First-principles data

rhodium manganese selenide (RhMnSe₄) (space group No. 2)
functional: rev-vdW-DF2
net magnetization: 0.45 Bohr magnetons per atom

Tb₂B₂C₃ (space group No. 65), (1 0 0) slab, 6.6-Å-thick slab
functional: DFT-PBEsol
net magnetization: 1.73 Bohr magnetons per atom

MoFe2Pt3 (space group P4/mmm)
functional: DFT-PBEsol
net magnetization: 1.09 Bohr magnetons per atom

Y2CoMnO6 (space group P21/c), (010) surface, 8.3 Å film
functional: DFT-HSE06
net magnetization: 0.60 Bohr magnetons per atom

cesium chromium selenide (CsCrSe₂) (space group No. 166)
functional: r2SCAN+rVV10
net magnetization: 0.75 Bohr magnetons per atom

FeNiZn₂ intermetallic (space group No. 123), (1 1 0) slab, 5.5-Å-thick slab
functional: DFT-HSE06
net magnetization: 0.74 Bohr magnetons per atom

rubidium samarium selenide (RbSmSe₂) (space group No. 166), (11-20) slab, 4.3-Å-thick slab
functional: DFT-HSE06
net magnetization: 1.25 Bohr magnetons per atom

CuSO₄ (space group No. 11)
functional: rev-vdW-DF2
remark: not the ground state
net magnetization: 0.17 Bohr magnetons per atom

chromium titanium zirconium nitride (CrTi₂ZrN₄) (space group No. 160)
functional: DFT-PBEsol
net magnetization: 0.25 Bohr magnetons per atom

sodium chromium oxide (Na₃CrO₄), (100) surface slab, slab thickness of about 10 Å, indexed in the ordered cell, O atoms nearest the surface replaced with S
functional: DFT-HSE06
net magnetization: 0.12 Bohr magnetons per atom

HfVSe₃Te (space group No. 8)
functional: rVV10
net magnetization: 0.21 Bohr magnetons per atom

Ta₅Fe intermetallic (space group No. 12)
functional: DFT-r2SCAN
net magnetization: 0.07 Bohr magnetons per atom

BaSrIrBiO₆ (space group No. 1)
functional: HSEsol
net magnetization: 0.20 Bohr magnetons per atom

SrMnPdAs2 (space group I-4m2)
functional: HSEsol
net magnetization: 0.85 Bohr magnetons per atom

WMn2Si (space group Fm-3m), (110) surface, 10.1 Å film
functional: WC
net magnetization: 0.27 Bohr magnetons per atom

gadolinium iron boride (GdFe₂B₂) (space group No. 139), (1 0 1) slab, 10.0-Å-thick slab
functional: DFT-r2SCAN
remark: doubtful: this method may have relaxed the cell to another structure than the given one
net magnetization: 1.99 Bohr magnetons per atom

K2VBr6 (space group Fm-3m), (111) surface, 17.6 Å film
functional: DFT-HSE06
net magnetization: 0.11 Bohr magnetons per atom

CeCuOTe (space group No. 129)
functional: DFT (LDA)
net magnetization: 0.25 Bohr magnetons per atom

SrCuO₆I (space group No. 149)
functional: DFT-HSE06
net magnetization: 0.22 Bohr magnetons per atom

EuGa₄ intermetallic (space group No. 139), (1 0 0) slab, 4.3-Å-thick slab
functional: HISS
net magnetization: 1.50 Bohr magnetons per atom

W₂CoNi intermetallic (space group No. 12), (0 1 0) slab, 6.9-Å-thick slab
functional: DFT-HSE06
net magnetization: 0.47 Bohr magnetons per atom

Co3Ni (space group Pm-3m), (111) surface, 6.0 Å film
functional: DFT-r2SCAN
net magnetization: 1.56 Bohr magnetons per atom

rubidium magnesium chromium bromide (RbMgCrBr₆), (11-20) surface slab, around 10 Å in thickness
functional: WC
net magnetization: 0.33 Bohr magnetons per atom

cerium scandium silicide (CeScSi) (space group No. 139)
functional: DFT-PBEsol
remark: doubtful
net magnetization: 0.34 Bohr magnetons per atom